Calculated properties

At the r2SCAN level, a Ga atom (bonded to 4 O; 2.77 Å from the defect) at an O vacancy (charge +2; the missing O was bonded to 1 In and 2 Ga; nearest metals In at 2.1 Å, Ga at 2.6 Å, Ga at 2.7 Å, Ga at 2.8 Å and Zn at 3.0 Å) in amorphous InGaZnO4 (a-InGaZnO4) (remark: not checked against measurements; a learned potential made the glass; includes a lasting rearrangement of the glass; without the cell's charged background, about 0.2 eV higher per unit of positive charge; with the core hole its sign may differ) shows an initial-state Ga 1s core-level shift (CLS) from the mean Ga binding energy in the defect-free film of 0.08 eV and an initial-state Ga 1s core-level binding energy shift relative to the same atom in the defect-free structure of 0.11 eV.